NiSi2 (Fm-3m) was studied in revTPSS, where its density equals 4.92 g/cm^3 and its density of states at the Fermi level equals 0.30 per eV per atom. In experiments on it, the density is 4.83 g/cm³ (cubic, 298 K).
KPtSb2 (Cmcm, orthorhombic) was studied in r²SCAN+rVV10, where its net magnetic moment μ equals 0.0 μB per atom.
The (100) surface of SrCu2O2 (I41/amd) was studied in r2SCAN (remark: may be polar), where its surface formation energy equals 1.0 J/m^2.
Within r2SCAN, Cs2CdFe(CN)6 (Fm-3m, cubic) is found to have a volume per atom of 19 A^3/atom.
Within r2SCAN, Ba3RhZn3 (C2/m, monoclinic) is found to have a net magnetic moment μ of 0.0 μB per atom.
AgSi31B16P16 (C2, monoclinic) was studied in r2SCAN, where its bulk modulus K equals 123 GPa.
Eu3Ge5 (P-62m, hexagonal) was studied in r2SCAN, where its volume per atom equals 24 A^3/atom.
Within r²SCAN+U, Ni8TiSn7(BO3)16 (R-3, rhombohedral) (remark: the magnetic order is undecided) is found to have a maximum local magnetic moment of 1.74 μB, a μ0M of 0.00 T and an energetic preference for ferromagnetism over the lowest-lying alternative ordering of 0.0 meV per magnetic atom.